Calculations on strontium perrhenate [P-3m1, #164] with DFT (r2SCAN) yield a magnetic moment per atom of 0.0 μB per atom.
With DFT (r2SCAN), we obtain for HfCrB4 [Pbam] (remark: the magnetic order is undecided) a magnetic moment per atom of 0.2 μB per atom.
With DFT (r2SCAN), we obtain for ordered Sr0.75Ca0.25O [Pm-3m, #221] a magnetic moment per atom of 0.0 μB per atom.
With DFT (r2SCAN), we obtain for Pt3Ge4 [R-3m, #166] a magnetic moment per atom of 0.0 μB per atom.
With DFT (r2SCAN), we obtain for Ba3Rh2Zn7 [I4/mmm] a magnetic moment per atom of 0.0 μB per atom.
With HSEsol, we obtain for Ag16Cd7SnSi8S32 [Cm] a magnetic moment per atom of 0.0 μB per atom.
With DFT (r2SCAN), we obtain for ZrCa2O4 [Pbam, #55] a magnetic moment per atom of 0.0 μB per atom.
With DFT (r2SCAN), we obtain for Hg2CuBSe4 [I-42m, #121] a magnetic moment per atom of 0.0 μB per atom.
With r²SCAN+rVV10, we obtain for Mo32OS63 [P3m1, #156] a magnetic moment per atom of 0.0 μB per atom.
Calculations on Fe5ZrSi3 [P63/m, #176] with DFT (r2SCAN) (remark: the magnetic order is undecided) yield a magnetic moment per atom of 1.2 μB per atom.
Calculations on wolframite InTaO4 [P2/c] with r²SCAN+rVV10 yield a magnetic moment per atom of 0.0 μB per atom.
Calculations on GaMgH5 [Pnma, #62] with DFT (r2SCAN) yield a magnetic moment per atom of 0.0 μB per atom.
Calculations on Ce2Cu2Zn [C2/m] with DFT (r2SCAN) (remark: the magnetic order is undecided) yield a magnetic moment per atom of 0.5 μB per atom.
Calculations on Nb2CS MAX phase with r²SCAN+rVV10 yield a magnetic moment per atom of 0.0 μB per atom.
With DFT (r2SCAN), we obtain for Ni2Si3 [P63/mmc, #194] a magnetic moment per atom of 0.0 μB per atom.
With DFT (r2SCAN), we obtain for PaLi3S4 [P2/c, #13] a magnetic moment per atom of 0.0 μB per atom.
Calculations on ordered Ga0.125Al0.875N [Cm, #8] with hybrid DFT (HSE06) yield a magnetic moment per atom of 0.0 μB per atom.
With B3LYP, we obtain for ScZn8In7P8S8 [R3m] a magnetic moment per atom of 0.0 μB per atom.
Calculations on TlIn2I3 [Cmcm] with r²SCAN+rVV10 yield a magnetic moment per atom of 0.0 μB per atom.
With DFT (r2SCAN), we obtain for ZnTa4B [P4/nbm, #125] a magnetic moment per atom of 0.0 μB per atom.
With DFT (r2SCAN), we obtain for YPrO3 [Pnma, #62] (remark: 4f moments left out) a magnetic moment per atom of 0.0 μB per atom.
Calculations on cubic magnesium peroxide with r²SCAN+rVV10 yield a magnetic moment per atom of 0.0 μB per atom.
Calculations on AlGeO3 [P-31m, #162] with DFT (r2SCAN) yield a magnetic moment per atom of 0.0 μB per atom.
Calculations on Rh4CeB4 [P42/nmc, #137] with DFT (r2SCAN) yield a magnetic moment per atom of 0.0 μB per atom.
Calculations on Bi2NdO4I [P4/mmm, #123] with DFT (r2SCAN) (remark: 4f moments left out) yield a magnetic moment per atom of 0.0 μB per atom.
With r²SCAN+rVV10, we obtain for Sn5AuSe4 [I4/mmm, #139] a magnetic moment per atom of 0.0 μB per atom.
Calculations on MgPd4Au [Cmmm] with DFT (r2SCAN) yield a magnetic moment per atom of 0.0 μB per atom.
With DFT (r2SCAN), we obtain for ScSb15O24 [Pm, #6] a magnetic moment per atom of 0.0 μB per atom.
Calculations on InSbTe3 [R3m, #160] with vdW-DF3-opt2 yield a magnetic moment per atom of 0.0 μB per atom.
Calculations on ZnMgGe [P4/nmm, #129] with r²SCAN+rVV10 yield a magnetic moment per atom of 0.0 μB per atom.
With DFT (r2SCAN), we obtain for W3Si4 [I4/mmm] a magnetic moment per atom of 0.0 μB per atom.
Calculations on Ta2SrK2O7 [I4/mmm, #139] with r²SCAN+rVV10 yield a magnetic moment per atom of 0.0 μB per atom.